Task: estimate the LDA result for ScTi<sub>2</sub>N<sub>2</sub> (Immm).
Answer: mean density of states in a window of roughly ±0.2 eV centred on E<sub>F</sub> 0.560 states/eV per atom

Q: What does PBEsol give for TiW<sub>2</sub>Mo<sub>2</sub>C<sub>5</sub> (P3m1)?
A: The mean density of states in a window of roughly ±0.2 eV centred on E<sub>F</sub> is 0.357 states/eV per atom, the spin polarisation near the Fermi level is 16.34 %, the G<sub>H</sub> is 203.7 GPa, the polycrystalline Young's modulus (Hill) is 511.7 GPa, the second-order elastic constant C<sub>11</sub> is 618.2 GPa and the second-order elastic constant C<sub>12</sub> is 210.3 GPa.

Task: estimate the mTASK result for titanium(IV) selenide (P4<sub>2</sub>/mnm).
Answer: mean density of states in a window of roughly ±0.2 eV centred on E<sub>F</sub> 0.067 states/eV per atom

Q: What does r2SCAN give for BaAgSn (P4/nmm)?
A: The mean density of states in a window of roughly ±0.2 eV centred on E<sub>F</sub> is 0.650 states/eV per atom, the isotropically averaged Drude plasma energy is 3.222 eV, the Drude plasma frequency for light polarized in the basal plane is 3.909 eV, the ħω_p,c is 0.770 eV, the ⟨ρλ⟩ (orientational average) is 22.79 10⁻¹⁶ Ω m² and the (ρλ)_ab is 15.50 10⁻¹⁶ Ω m².

Q: What does MS2 give for SrRhAl<sub>4</sub>Si<sub>2</sub> (P4/mmm)?
A: The mean density of states in a window of roughly ±0.2 eV centred on E<sub>F</sub> is 0.196 states/eV per atom.

Task: estimate the r2SCAN+SOC result for YPdAu<sub>4</sub> (F-43m).
Answer: mean density of states in a window of roughly ±0.2 eV centred on E<sub>F</sub> 0.526 states/eV per atom

Q: What does AM05 give for BaPt<sub>2</sub>Al<sub>2</sub> (I4/mmm)?
A: The mean density of states in a window of roughly ±0.2 eV centred on E<sub>F</sub> is 0.480 states/eV per atom.

Task: estimate the AM05 result for La<sub>3</sub>FeBi (R3m).
Answer: mean density of states in a window of roughly ±0.2 eV centred on E<sub>F</sub> 0.857 states/eV per atom